{"formula": "SrMgPd2(11-20) surface", "sg": "No. 166", "case": "film thickness 13.5 Å", "xc": "DFT (LDA)", "density of states within about 0.2 eV of the Fermi level [states/eV per atom]": 0.440}
{"formula": "Sc5AsSe5", "sg": "C2/m", "case": "(010) surface, 8.1 Å film", "xc": "DFT-HSE06", "density of states within about 0.2 eV of the Fermi level [states/eV per atom]": 0.233}
{"formula": "Co2AuCuSn4(10-10) surface", "sg": "No. 164", "case": "film thickness 10.5 Å", "xc": "DFT-PBEsol", "density of states within about 0.2 eV of the Fermi level [states/eV per atom]": 0.731}
{"formula": "MoCr", "case": "(010) thin film, ~11 Å slab cut parallel to the {110} planes of the cubic parent structure", "xc": "DFT (LDA)", "density of states within about 0.2 eV of the Fermi level [states/eV per atom]": 0.978}
{"formula": "Nb6CN2", "case": "(10-10) film, about 9 Å thick (on the ordered crystal's own axes), with Ti for the outermost Nb", "xc": "DFT-HSE06", "density of states within about 0.2 eV of the Fermi level [states/eV per atom]": 0.282}
{"formula": "MgCu2Zn4(0001) surface", "sg": "No. 166", "case": "film thickness 6.2 Å", "xc": "DFT-HSE06", "remark": "doubtful", "density of states within about 0.2 eV of the Fermi level [states/eV per atom]": 0.336}
{"formula": "Ba2GaAsP", "sg": "No. 59", "xc": "r²SCAN+SOC", "density of states within about 0.2 eV of the Fermi level [states/eV per atom]": 0.350}
{"formula": "Fe6Ga2Al", "sg": "C2/m", "case": "(100) surface, 3.9 Å film", "xc": "r²SCAN+rVV10", "remark": "doubtful: the cells may differ in a second way, such as a distortion that only some of them made, so their differences needn't come from the stated change", "density of states within about 0.2 eV of the Fermi level [states/eV per atom]": 0.554, "spin polarisation near the Fermi level [%]": -10.15}